Calculated properties

CH3N(CH3)CH2CH_ad → N(CH3)2_ad + CH2CH_ad on NiSi(010) (Ni/Si-term., b < a < c) was studied in rev-vdW-DF2, where its C-N bond length in the transition state (breaking bond) equals 2.35 Å, its magnitude of the imaginary frequency at the transition state in the rigid-slab approximation equals 139 1/cm, its Q_ads^TS (Bader, net) equals -1.43 e and its E_ZPE(TS) − E_ZPE(IS) equals -0.16 eV.

dissociation of adsorbed CH2N into CH2* and N* on Al-terminated Ni2Al3(10-11) was studied in rev-vdW-DF2 (remark: a structure isn't fully relaxed), where its C-N bond length in the transition state (breaking bond) equals 2.39 Å, its magnitude of the imaginary frequency at the transition state in the rigid-slab approximation equals 248 1/cm, its Q_ads^TS (Bader, net) equals -2.91 e and its E_ZPE(TS) − E_ZPE(IS) equals -0.11 eV.